monoclinic ZrO2 [P21/c], C on O's site next to Ca on Zr's site, charge -1, spin 1/2, on the O site with 3 Zr at a mean 2.09 Å, about C1 symmetry, nucleus: O with 4 Zr at 2.12 to 2.27 Å, 2.7 Å from the atom with the most spin by PBEsol on HSE06 geometries => ¹⁷O isotropic hyperfine coupling constant -5.15 MHz, axial component of the ¹⁷O hyperfine tensor, (A∥ − A_iso)/2 -2.10 MHz, nuclear quadrupole coupling constant of ¹⁷O -0.78 MHz, local spin population from Voronoi analysis 0.015 electrons